Computed values

compound	case	method	computed widest gap near the Fermi level [eV]	computed gap between filled and empty levels [eV]
ordered WSe1.75S0.25	2D sheet	PBEsol	1.653	1.653